Computed values

F at an interstitial site (F_i) in cubic cobalt silicide (CoSi2) (space group Fm-3m, No. 225) (having pushed one Co off its site) was studied in RPBE (remark: not checked against measurements), where its E_f − E_f,min for F sites, Co-rich limit bounded by zero native defect formation energy equals 0.00 eV, its E_f − E_f,min for F sites, Si-rich limit bounded by zero native defect formation energy equals 0.67 eV and its formation energy relative to the most stable F site, at the midpoint of the chemical potential range equals 0.22 eV.